First-principles data

Task: estimate the r2SCAN meta-GGA result for orthorhombic NbTaTi₂Si₄ (Pmm2) (remark: doubtful: it includes the strain energy of another functional's geometry).
Answer: enthalpy of formation -0.41 eV per atom

Q: What does r2SCAN meta-GGA give for WMoAl10 (P312)?
A: The enthalpy of formation is -0.23 eV per atom.

Q: What does PBE+D3(BJ) give for rhombohedral MoSeTe (R3m)?
A: The enthalpy of formation is -0.45 eV per atom.

Task: estimate the WC result for orthorhombic InGaSb₂ (Pmc2₁) (remark: doubtful: it includes the strain energy of another functional's geometry).
Answer: enthalpy of formation -0.06 eV per atom